First-principles data

- monoclinic C₂H₄As₄ (space group Cc): HSE06+D3(BJ) (remark: doubtful) harmonic average of the effective mass of holes over crystal directions 1.084 m_0
- hexagonal HfPdSb (space group P6̄2m): TM atomic volume 19.0 Å^3/atom
- triclinic Ti₃Au₃Zn₃Al₂Ga (space group P1̄), P-1 order with 44% unlike pairs: PET-OMAD-S (machine-learned potential) atomic volume 15.3 Å^3/atom
- monoclinic Ti₂W₅ (space group C2/m): PBEsol DOS near E_F (about ±0.2 eV) 0.778 states/eV per atom, Hill-averaged shear modulus G_H 96.54 GPa, isotropic Young's modulus in the Voigt–Reuss–Hill (VRH) scheme 256.3 GPa, Poisson's ratio (Hill) 0.327, polycrystalline longitudinal sound velocity 4.932 km s⁻¹, S-wave velocity of the polycrystalline material 2.499 km s⁻¹
- triclinic CoRh₃Bi₄P₄ (space group P1): PBEsol formation energy -0.41 eV atom⁻¹
- Mg6SnSiNF (space group F-43m), -1.6% uniaxial strain along [111]: HSE06 atomic volume 16.3 Å^3/atom
- monoclinic Pb₂CN₂Cl₂ (space group C2/m): DD-r2SCANH calculated electronic band gap 3.83 eV
- trigonal Rh₅Mn (space group P3̄m1): PBEsol formation energy -0.01 eV atom⁻¹
- tetragonal Bi₂FeAlO₆ (space group P4/mmm): PBEsol (remark: doubtful) formation energy -1.63 eV atom⁻¹
- monoclinic Ti₂PtSe₆ (space group C2/m), at 6 GPa: r2SCAN+D3(BJ) DOS near E_F (about ±0.2 eV) 0.132 states/eV per atom
- rhombohedral LuClAt₂ (space group R3m): r2SCAN+rVV10 harmonic average of the effective mass of holes over crystal directions 0.470 m_0
- cubic Ba₂TiTaO₆ (space group Fm3̄m), at 4.5 GPa: PBEsol+DMFT largest persistent d-electron local moment in the paramagnet 0.312 μ_B, maximum instantaneous local moment of a d shell 1.302 μ_B, quasiparticle mass enhancement 1.483